| formula | space group | case | functional | remark | result |
|---|---|---|---|---|---|
| Nd4O5Se | P-3m1, No. 164 | - | HSE06 | 4f levels left out | theoretical band gap 3.27 eV |
| HfGa4Se6 | R-3m, No. 166 | - | r²SCAN+D4 | - | volume 25.1 Å³/atom |
| Mn5Ca2Ba7O20 | R-3m, No. 166 | - | r²SCAN+U | - | density 5.61 g/cm³; energy above competing phases 60 meV/atom |
| GaRhCoMn | F-43m, No. 216 | - | r2SCAN | - | volume 13.0 Å³/atom |
| Sn19Zn3CdSr3Ba | R3m, No. 160 | - | r²SCAN+rVV10 | - | formation energy -0.25 eV/atom |
| GaZn2AgSe4 | I-42m, No. 121 | - | a fit to the RPA's screening (on r²SCAN's bands) | - | inverse range of the screening 1.21 Å⁻¹ |
| Y2O2HF | R3m | temperature: 300 | Boltzmann equation in PET-MAD, on a structure that the potential relaxed and DFT didn't | - | share of the lattice thermal conductivity that is tunnelling between modes at 300 K by the Boltzmann equation in a learned potential 2.31 %; share of the heat-carrying phonons' scattering that is by four-phonon collisions at 300 K by the Boltzmann equation in a learned potential 3.8 %; free path beyond which half of the heat is carried at 300 K by the Boltzmann equation in a learned potential 39.0 nm; lattice thermal conductivity along a at 300 K by the Boltzmann equation in a learned potential 11.33 W/(m K); lattice thermal conductivity along b at 300 K by the Boltzmann equation in a learned potential 11.33 W/(m K); lattice thermal conductivity along c at 300 K by the Boltzmann equation in a learned potential 10.86 W/(m K) |
| MgSi4N6 | P2_1/m, No. 11 | - | r2SCAN | - | net magnetic moment 0.00 μB/atom |
| CoFe2As2P4 | Pbca, No. 61 | - | r2SCAN | - | shear modulus 143 GPa; Young's modulus 334 GPa |
| ordered GeAs1.5P0.5 | Cm, No. 8 | temperature: 300 | derived from AMSET without the carriers' screening of phonons (r²SCAN's bands fitted to HSE06's, with spin-orbit coupling), and from the phonons' Boltzmann equation (r²SCAN+rVV10) | - | peak figure of merit with holes at 900 K for the lattice scaled from 300 K 1.01 |
| Ca2LaGa3O8 | Pmc21 | - | HSE06 | - | theoretical band gap 4.54 eV |
| Hf7CeO16 | C2, No. 5 | - | r2SCAN | - | formation energy -3.74 eV/atom |
| Fe22Zr7 | Fm-3m, No. 225 | - | r2SCAN | - | volume 14.3 Å³/atom |
| Tl6CdZr | P4/mmm, No. 123 | (001) facet | r2SCAN | - | surface energy 0.33 J/m2 |
| SbTe2 | P-3m1 | - | r²SCAN+rVV10 | - | volume 31.8 Å³/atom |
| AlCrB2O6 | R-3, No. 148 | temperature: 300, mass of: Al, mass: 58.9 | Boltzmann equation in r²SCAN+U, with Al's mass set to 58.9 | without scattering by spins | lattice thermal conductivity along b at 300 K by the Boltzmann equation in r2SCAN+U, with one element's mass changed 34.13 W/(m K); lattice thermal conductivity along c at 300 K by the Boltzmann equation in r2SCAN+U, with one element's mass changed 29.53 W/(m K) |